Simulation summary

compound; space group; case; theory; remark; result
Sc3Ir2Ni; P4/mmm, tetragonal; -; PET-OMat-S (machine-learned potential); -; lowest Γ-point phonon frequency excluding acoustic modes (imaginary reported as negative) 76.24 cm⁻¹
CsRbCaCl4; -; film with its surfaces parallel to the (100) planes, about 8 Å thick, with Sr for the outermost Ca; DFT (r2SCAN); -; EA 1.01 eV
MnTe2; Pa-3; (001) surface, 12.6 Å film; hybrid DFT (HSE06); doubtful: the run may have ended in a false, metastable or unconverged electronic or spin state; total magnetic moment per atom 0.91 μ_B/atom
SrSn2Te3; Pmc21; (110) surface, 12.1 Å film; DFT (PBEsol); -; ionization energy 4.28 eV
Pu2Pd2In; P4/mbm, tetragonal; (101) surface plane, 3.5 Å film; DFT (LDA); not the ground state; work function Φ 3.27 eV
Ti4C2PSe; P-6m2, hexagonal; neutral P_Se defect, 32-atom cell, from the pure elements; DFT (LDA); doubtful: it includes the strain energy of another functional's geometry; defect formation enthalpy ΔHf 0.57 eV
Zr2SiGeO8; I-4m2, tetragonal; -; DFT (PBEsol); -; "hole conductivity effective mass (directional harmonic mean) 2.721 m₀; Hill shear modulus 92.15 GPa; E_Hill 241.5 GPa; C11 377.2 GPa; C12 76.14 GPa; C13 145.6 GPa"
Pb2Sn2S3Te; P-1, triclinic; (100) surface plane, 13.8 Å film; DFT (r2SCAN); doubtful: the cells may differ in a second way, such as a distortion that only some of them made, so their differences needn't come from the stated change; EA 4.07 eV
HfPt2; I4/mmm; (110) surface, 12.1 Å film; hybrid DFT (HSE06); -; work function Φ 4.40 eV
Au6AgIn2; P42/mnm, tetragonal; -; DFT (PBEsol); -; "unit cell dimension a 8.877 Å; c-axis lattice parameter 4.051 Å; density ρ 15.81 g/cm3; mean NN distance 2.883 Å; shortest interatomic contact 2.874 Å"
BaPb2Nb2O8; R3m; -; DFT (r2SCAN); -; hole conductivity effective mass (directional harmonic mean) 1.191 m₀
TaMoC2; P3, trigonal; Zr_Ta defect (site 1 of 3), 1 in 9; DFT (PBEsol); -; mean density of states in a window of roughly ±0.4 eV centred on EF 0.319 states/eV per atom